α-cristobalite SiO2(101) with 4.9 single silanols per nm², surface O atom (bonded to H and Si, and to Hf of the adsorbate; level with the adsorbate-free surface's top heavy atom) beside the adsorbed product of the step Hf-O-H* + Sn(NMe2)4 → Hf-O-Sn(NMe2)3* + HNMe2 (earlier: HfCl4 binds at O-H and loses Cl as HCl, then H2O replaces the grafted group's Cl with OH, releasing HCl (three times)), coverage 0.61 per nm² by HSE06 ΔSCF on r2SCAN+rVV10 geometries (remark: its lab check passed, but had no case like this; the product may have lower forms) → core-level O 1s binding energy (from the vacuum level of the adsorbate-free surface, calibrated to one measured line) 539.43 eV, core-level O 1s binding-energy shift (relative to the substrate's own line) 1.48 eV
amorphous InGaZnO4 of low density (5.24 g/cm³), interstitial H (charge 0; as H on metal; nearest metals Zn at 1.7 Å, In at 2.2 Å, Zn at 2.5 Å, Ga at 2.8 Å and In at 3.1 Å) by HSE06 on r2SCAN geometries (remark: not checked against measurements; a learned potential made the glass; the structure isn't a minimum in HSE06; this form is never the stable one in HSE06) → standard deviation of the whole ESR pattern from In, Ga and H hyperfine splittings 21.2 mT, standard deviation of the whole ESR pattern from In, Ga and H hyperfine splittings (without the nucleus that adds most) 15.2 mT, participation ratio of the spin (as a share of a cell of about 170 atoms) 0.040
bare Mo(110) surface, pyrrole adsorbed, 1.12 nm² cell by transition-state theory on r2SCAN+rVV10 → Arrhenius activation energy of molecular desorption (250 °C) 2.49 eV, log10 of the prefactor of molecular desorption in s⁻¹ (250 °C) 18.5, log10 of the rate constant of molecular desorption in s⁻¹ (150 °C) -11.2, log10 of the rate constant of molecular desorption in s⁻¹ (250 °C) -5.5, log10 of the rate constant of molecular desorption in s⁻¹ (350 °C) -1.7, log10 of the rate constant of molecular desorption in s⁻¹ (450 °C) 1.1
In-Ga-Zn oxide (amorphous, 3:1:1 metal atomic ratio), O atom (bonded to 2 In and 1 Ga; 2.85 Å from the defect) at interstitial H (charge +1; as a hydroxyl; nearest metals In at 2.5 Å, Zn at 2.6 Å, In at 2.8 Å, In at 2.8 Å and Zn at 2.8 Å) by r²SCAN (remark: not checked against measurements; a learned potential made the glass; includes a lasting rearrangement of the glass; without the cell's charged background, about 0.2 eV higher per unit of positive charge; with the core hole its sign may differ) → initial-state O 1s binding-energy shift (relative to its element's mean in the defect-free film) 0.09 eV, initial-state O 1s binding-energy shift (relative to the same atom without the defect) 0.13 eV
O-substituted TiN(100) (2.8 N per nm² replaced, starting from the bare surface), 0.71 nm² cell by r2SCAN+rVV10 → number of broken back bonds in the cell 0.0
gas-phase ion-pair formation e⁻ + InMeF(dmp) → InF(dmp)⁺ + CH3⁻ + e⁻, dmp: 3-dimethylaminopropyl by ωB97M-V//ωB97X-D3(BJ) (remark: not checked against measurements) → thermochemical threshold energy at 0 K 8.72 eV
β-Si₃N₄, platinum in an interstitial position (Ptᵢ), net spin 1 μB at charge +1 and 0 μB at charge 0 by r2SCAN + one-dimensional multiphonon theory with HSE06 coupling (remark: the carrier changes its orbital on the way; one vibration describes it poorly; from an extrapolated curve; other routes probably dominate; depends on where the coupling is taken; such values missed their lab check badly, and real capture can be far faster) → direct multiphonon capture cross-section at 300 K (hole capture at charge 0) 1.7e-17 cm²
p(2×2) asymmetric-dimer structure of clean Si(100), BCl3 adsorbed, 1.18 nm² cell, gas at 10 Pa by transition-state theory on r2SCAN+rVV10 → log10 of the equilibrium fractional coverage by the intact molecule, ignoring reactions (250 °C) -3.4
change from [Hf(OH)₄(H₂O)₂] (distorted octahedron, spin multiplicity 1) to [Hf(OH)₄(H₂O)] (trigonal bipyramid, spin multiplicity 1) in aqueous medium, balanced by liquid water by PBE0-D3(BJ)/SMD//B3LYP-D4 with no outer waters (remark: not checked against measurements) → standard Gibbs energy change at 25 °C 4.7 kJ/mol
bare anatase TiO₂(101), etch step *TiCl + HCl(g) → *TiCl-Cl + H (on 1 O) (HCl splitting its H-Cl bond; once the site has reacted with 1 HCl), 1.16 nm² cell by r2SCAN+rVV10 (remark: not checked against measurements; other bonds change too; the product isn't quite the equation's) → reaction energy (from the separated reactants to the product) -1.13 eV
wurtzite GaN [P63mc], interstitial H, charge +1, C3v symmetry by r²SCAN → bond length H-N (at the defect) 1.009 Å, net spin moment 0 μB
non-crystalline HfO₂ carrying 6.7 OH per nm² of surface, surface O atom (bonded to 2 H and Hf; donating an H bond to Cl, donating an H bond to O; 2.8 Å below the adsorbate-free surface's top heavy atom) beside intact adsorbed TiCl4, coverage 0.84 per nm² by r2SCAN on r2SCAN+rVV10 geometries (remark: one small patch, and a learned potential made the glass; a bond of the surface opens) → Bader charge of O (ground state) -1.39 e, Bader charge of O (with the core hole, counting its charge) -0.89 e
a vacancy of W beside O on Se's site in free-standing monolayer 2H-WSe2 by HSE (remark: such values missed their lab check) → transition level above valence band (0/-1) 1.02 eV, transition level below conduction band (0/-1) 1.06 eV, transition level relative to the vacuum level (0/-1) -4.46 eV
S at the coincidence interface between Ir(111) and bilayer graphene, one solute atom per 0.83 nm², matched at 13:16 surface cells, rotated by 13.9°, graphene strained by -0.5% and -0.5% by rev-vdW-DF2 (remark: the same calculation in r2SCAN missed its lab check; an idealized interface, with no sites tried inside the graphene) → Rice-Wang change in the work of separation per solute atom (negative if embrittling) (solute on the Ir fracture surface) -1.30 eV
unsupported 8-cation-layer ZrO₂ (112) slab cleaved from the tetragonal P42/nmc phase, indexed on a 3.6 × 3.6 × 5.2 Å cell, with 1 HF taken up on each face per 37 Å² cell by LDA on r2SCAN+rVV10 geometries (remark: not checked against measurements; it may have no barrier to the lower form; only metastable) → surface energy (mean of both faces, relative to the crystal and free HF at 0 K) 0.58 J/m2, energy relative to the bulk monoclinic (P21/c) phase and free HF at 0 K 223.6 meV per cation, energy change from the bare film (per HF taken up, negative if favorable) -2.798 eV
Cu [Fm-3m], Ti on Cu's site by RPBE + defect scattering theory → residual resistivity in the dilute limit 11.6 μΩ cm per at.%
disordered RuO2 layer on Ru(0001), with 3.8 OH per nm² (a model of ruthenium's native oxide), reaction OH* + H2 → H* + H2O, 1.57 nm² cell, gas at 10 Pa by transition-state theory on rev-vdW-DF2//r2SCAN+rVV10 (remark: not checked against measurements; its electronic state is in doubt; one patch of a glass that a learned potential made) → Arrhenius activation energy of desorption of the gaseous product (250 °C) 1.03 eV, log10 of the rate constant of desorption of the gaseous product in s⁻¹ (250 °C) 7.0
SnH₂(NH₃) → SnH₂ + NH₃ (gas phase) by PBE0-D3(BJ)//ωB97X-D3(BJ) (remark: not checked against measurements) → bond dissociation energy at 0 K 0.84 eV
h-BN, silicon-for-boron substitution (Si_B) by DD-RSH-CAM (remark: this method missed its lab check on levels) → emission width at 300 K (hole capture at charge 0) 0.90 eV
pyrrole adsorbed on bare C54-TiSi2(001), coverage 0.64 per nm², intact by r2SCAN+rVV10 (remark: the thin slab distorts; the surface is metastable, as it has a lower form) → net Bader charge on the adsorbate -1.32 e, work function change on adsorption -0.34 eV
bare MgO(100), reaction Mg* + 2 HCl(g) + 2 PMe3(g) → Mg vacancy holding 2 H + MgCl2(PMe3)2(g) at a top Mg atom (originally bonded to 5 O), 1.41 nm² cell by r2SCAN+rVV10 (remark: not checked against measurements) → overall reaction energy per atom removed -1.11 eV
single Mn atom on freestanding 1H-NbS₂ monolayer with an S divacancy formed by removing the top and bottom S atoms of one column by r2SCAN+rVV10 on rev-vdW-DF2 geometries (remark: not checked against measurements; assumes that the spin changes freely; noisy, as this method makes the sheet falsely magnetic) → barrier to pass through the sheet from where it lands 2.65 eV
electron-attachment-induced dissociation of vapor-phase CH₂=CF into C₂HF⁻ and neutral H, parent molecule: 1-fluorovinyl radical by CCSD(T)//ωB97X-D3(BJ) (remark: not checked against measurements) → thermochemical threshold energy at 0 K 2.39 eV
alpha-TeO2 [P41212], Zn on Te's site by HSE (remark: a further charge may be stable) → highest stable charge 0.00 e, lowest stable charge -2 e